Calculated properties

Task: estimate the hybrid DFT (HSE06) result for the (C<sub>O</sub>–Ca<sub>Ga</sub>) defect complex in β-Ga<sub>2</sub>O<sub>3</sub> [C2/m, no. 12] (charge 0, spin 1/2, on the O site with 3 Ga at a mean 1.91 Å and the Ga site with 6 O at a mean 2.00 Å, about C1 symmetry, nucleus: Ga with 5 O at 1.99 to 2.08 Å and 1 C at 2.06 Å, 2.06 Å from the atom with the most spin) (remark: the isotropic part lacks core polarization).
Answer: Fermi contact term for ⁶⁹Ga -53.4 MHz and ⁶⁹Ga anisotropic hyperfine parameter b (A∥ = a + 2b) 5.95 MHz

Task: estimate the rev-vdW-DF2 result for an ordered monolayer of the phosphonic acid C2H7O3P (R-PO(OH)2 → RPO3H* + H*, R = ethyl, H* on a surface anion) on clean AlN(10-10) surface (3.24 molecules per nm², 1 per cell) (remark: this kind of calculation missed its lab check; such changes were mostly too negative; protons moved, so the layer isn't quite the equation's product).
Answer: WF shift vs. uncoated substrate (flat-band vacuum-level step) 0.68 eV

Task: estimate the rev-vdW-DF2//r²SCAN+rVV10 result for the removal of one surface atom as GeCl(g) on Ge(100)-(2×1) with one OH and one H on each dimer, all OH on the same side of the dimer row, after replacing 0.8 OH per nm² by Cl (1.28 nm² cell) (remark: not checked against measurements; an upper bound).
Answer: E<sub>rem</sub>, lowest value among the sites found, any ligands sourced from the surface 4.32 eV

Q: What does HSE06 on r²SCAN geometries give for an O atom (bonded to 2 In, 1 Ga and 1 Zn; to 1 In, 1 Ga and 1 Zn without the defect; 3.60 Å from the defect) at an O vacancy with one H 2.3 Å away (charge +1; as H on metal; the missing O was bonded to 1 In, 1 Ga and 2 Zn; the metals nearest to the vacant site are Ga at 2.0 Å, Zn at 2.2 Å, Zn at 2.4 Å, In at 3.0 Å and Ga at 3.1 Å) in InGaZnO<sub>4</sub> in the amorphous phase (remark: such values missed their lab check; a learned potential made the glass; the sign means little, as η is near 1)?
A: The ¹⁷O quadrupolar coupling constant C_Q is -2.76 MHz.

Task: estimate the DFT (r2SCAN) result for an O atom (bonded to 1 Ga and 3 Zn; 2.67 Å from the defect) at an O vacancy with one H 2.2 Å away (charge -1; as H on metal; the missing O was bonded to 2 Ga and 2 Zn; the metals nearest to the vacant site are Ga at 1.4 Å, Ga at 1.6 Å, Zn at 2.1 Å, Zn at 2.6 Å and Zn at 2.7 Å) in amorphous Ga-Zn oxide (Ga:Zn = 1:1) (remark: not checked against measurements; a learned potential made the glass; metals trap two of the electrons; without the cell's charged background, about 0.2 eV higher per unit of positive charge; with the core hole its sign may differ).
Answer: initial-state O 1s binding energy relative to the average for oxygen in the defect-free film 0.14 eV and O 1s binding energy shift without final-state effects, relative to the same atom in the absence of the defect -0.06 eV

Task: estimate the ωB97X-D3(BJ) result for the transition state of the gas-phase protolysis YCp3 + N2H4 → Y(NH2NH)Cp2 + CpH (singlet path).
Answer: imaginary frequency magnitude 1122 cm^-1 and net Hirshfeld charge on the first reactant moiety -0.04 e

Q: What does rev-vdW-DF2 give for an ordered monolayer of the phosphonic acid C12H11O3P (R-PO(OH)2 → RPO3H* + ½ H2, R = biphenyl-4-yl) on (0001) face of bare cobalt (3.17 molecules per nm², 1 per cell) (remark: not checked against measurements)?
A: The reaction energy per molecule relative to the uncoated surface and gas-phase molecules (negative = favorable) is -2.36 eV, the ΔE<sub>rxn</sub> per unit area (vs uncoated surface + gas, negative if exothermic) is -7.5 eV/nm² and the Φ<sub>bare</sub> is 5.23 eV.

Q: What does PBEsol on r²SCAN geometries give for Ir<sub>Al</sub> in AlTi<sub>2</sub>N [P6<sub>3</sub>/mmc, no. 194] (remark: not checked against measurements)?
A: The solution energy of Ir relative to bulk Ir and bulk Al is -0.16 eV.

Q: What does r²SCAN ΔSCF on HSE06 geometries give for a Ge atom (bonded to 4 Si at 2.41 to 2.70 Å; 2.1 Å from the defect's centre; 6.6 Å into the Si0.75Ge0.25 from the interface) at a Ge vacancy (charge -2; 7.7 Å into the Si0.75Ge0.25 from the interface) in a stack of SiO<sub>2</sub> on Si<sub>0.75</sub>Ge<sub>0.25</sub>(001) biaxially strained to the Si lattice constant (remark: atoms' shifts narrowly missed their lab check; one small model of the interface; the alloy is an ordered stand-in)?
A: The Ge 2p BE shift vs. the same atom without the defect is -1.05 eV.

Q: What does hybrid DFT (HSE06) give for a Si vacancy near the interface of Si2N2O on Si(001) (3.5 Å into the Si from interface 1) (remark: one site in one model; shallow levels aren't counted; a nearby site is lower; a lower state of another sort isn't counted; a broken-symmetry spin state)?
A: The stable charge state q for E<sub>F</sub> = E<sub>V</sub> (Si) is 1 e and the stable charge state with the Fermi level at the conduction band minimum of Si is -2 e.

Q: What does PW6B95-D3(BJ)//ωB97X-D3(BJ) give for the exchange reaction CoCl<sub>2</sub>(g) + Si<sub>2</sub>H<sub>6</sub>(g) → CoHCl(g) + SiH<sub>3</sub>SiH<sub>2</sub>Cl(g) (remark: not checked against measurements)?
A: The enthalpy change of the reaction at 298 K is 72.0 kJ/mol.

Q: What does optB88-vdW//rev-vdW-DF2 give for AlH3(N(CH3)3) adsorbed on Rh(111) precovered with 1.9 acac per nm² (1.57 nm² cell, acac: acetylacetonate) (remark: the same calculation in rev-vdW-DF2 missed its lab check on clean surfaces; it may split as it lands; the clean surface's cell may differ in width)?
A: The adsorption energy relative to that on the clean surface (positive = destabilized) is 0.23 eV.

Task: estimate the r²SCAN+rVV10 result for the P21/c monoclinic phase of Hf<sub>0.5</sub>Zr<sub>0.5</sub>O<sub>2</sub> with Si dopants on 6.25% of cation sites and Ce co-dopants on 6.25% (stress-free, one quasi-random Hf14Zr14Si2Ce2O64 cell) (remark: not checked against measurements; the monoclinic phase is strongly distorted).
Answer: average ion-clamped dielectric constant ε<sub>∞</sub> 4.73

Task: estimate the r²SCAN ΔSCF result for the (Hf<sub>Al</sub>–v<sub>O</sub>) defect complex in α-Al<sub>2</sub>O<sub>3</sub> [R-3c, no. 167] (charge -3, atom: Hf with 5 O at 2.10 to 2.35 Å and 3 Al at 2.51 to 2.56 Å, part of the defect) (remark: such values missed their lab check, which had only other elements; the frozen core may make Hf's shifts 10 to 20% too large).
Answer: Hf 4f core-level binding energy shift relative to substitutional Hf on the Al site in charge state +1 -6.24 eV, initial-state Hf 4f binding-energy shift with respect to the Hf_Al defect with charge +1 -5.35 eV and core-hole screening contribution to the Hf 4f binding-energy shift with respect to substitutional Hf_Al with charge +1 -0.89 eV

Q: What does r²SCAN molecular dynamics give for one impact of a neutral 25 eV Ar atom on β-Si<sub>3</sub>N<sub>4</sub>(0001) (clean, reconstructed surface) (incident along the normal, aimed at a point 0.1 Å from the middle of the widest gap between the top atoms, on a line that passes 0.24 Å from N 1.7 Å below the top and 1.54 Å from Si 1.9 Å below the top, slab at 0 K, depths below the host's highest atom, negative above it) (remark: one trajectory, not a mean)?
A: The kinetic energy of the substrate at t = 1.2 fs is 0.00 eV, the kinetic energy of the substrate at t = 7.1 fs is 0.00 eV, the kinetic energy of the substrate at t = 13.1 fs is 0.10 eV, the kinetic energy of the substrate at t = 20 fs is 3.34 eV, the kinetic energy of the substrate at t = 21.6 fs is 5.37 eV and the kinetic energy of the substrate at t = 34.4 fs is 7.36 eV.

Task: estimate the r²SCAN on r²SCAN+rVV10 geometries result for a surface Ti atom (bonded to 5 N, and to Si of the adsorbate; 0.1 Å below the adsorbate-free surface's top heavy atom) beside intact adsorbed SiI4 on bare TiN(100) (coverage 0.86 per nm²) (remark: partly dissociated, with a bond stretched by over 18%; at best metastable, as a reacted form is lower).
Answer: Ti Bader charge (ground state) 1.77 e and QTAIM charge of Ti in the presence of the core hole, including the hole's charge 1.40 e